DFT results

compound & space group & system & method & remark & result & expt. \\
\hline
HgPb₄Se₅ & R3̄m & - & DFT-r2SCAN & - & calculated band gap 0.6 eV & - \\
WNi₂Si₂ & I4/mmm & - & TM & - & volume 12 Å³ per atom & - \\
iron monoboride & Cmcm & +1% uniaxial strain along [010] & DFT (LDA) & - & net magnetic moment 0.5 μB per atom & unstrained FeB (FeB type, Pnma): saturation moment per atom 0.56 μB (bulk magnetic measurements) \\
KCu4S3 & P4/mmm & - & WC & - & density of states within about 0.2 eV of the Fermi level 0.490 states/eV per atom & - \\
triiron aluminide & Fm3̄m & - & PBEsol+DMFT & - & largest lasting moment of a d shell in the paramagnet 2.208 μB; largest instantaneous moment of a d shell 2.537 μB & - \\
TiRu₄Al₃ & Fmmm & - & BEEF-vdW & doubtful: the average over energy may be far from the value at the Fermi level itself, and can even change the other way & density of states within about 0.4 eV of the Fermi level 0.686 states/eV per atom & - \\
NiAl3 & Pmmm & -1.6% biaxial strain in the (001) plane & EAM (force field) & - & volume 14 Å³ per atom & - \\
tricobalt nitride & P6₃22 & spins alternating (0001) planes & PBEsol+SOC & - & net magnetic moment 0.0 μB per atom & - \\
EuCu₂Si₂ & I4/mmm & at 16 GPa & rMS-RPBEl & - & net magnetic moment 1.3 μB per atom & - \\
PuTe & Pm-3m & - & WC & - & density of states within about 0.2 eV of the Fermi level 1.986 states/eV per atom; mean Fermi velocity 0.953 10⁵ m/s; spin polarisation near the Fermi level 93.88 %; largest spin moment on one atom 5.309 μB & - \\
V₂Rh₃Pt & Cmmm & +1.5% shear strain between [010] and [001] & MS-B86bl & - & calculated band gap 0.0 eV & - \\
He & Fm-3m & at 4.5 GPa & optB86b-vdW & - & volume 9 Å³ per atom & - \\